{"compound": "Pt at the bcc Mo Σ13 (510)[001] symmetric tilt boundary", "system": "solute coverage of one atom per 0.76 nm²", "method": "RPBE", "remark": "only its sign in r2SCAN was checked against measurements", "Rice-Wang embrittlement energy per solute atom, signed negative for embrittlers and positive for cohesion enhancers, solute at its lowest-energy site on either fracture surface [eV]": -0.99}
{"compound": "interfacial P at coincident Rh(111)/Ti(0001)", "system": "Γ = 1/1.00 atoms/nm², 16:13 interface supercell, twisted by 13.9°, Ti lattice strained 1.6% and 1.6%", "method": "GGA-PBEsol", "remark": "the same calculation in r2SCAN missed its lab check; an idealized interface, with no sites tried inside the Ti; the conductor would break within itself first", "change in Griffith work of interfacial separation per solute atom (Rice-Wang, negative if embrittling), solute on the rhodium fracture surface [eV]": -0.76}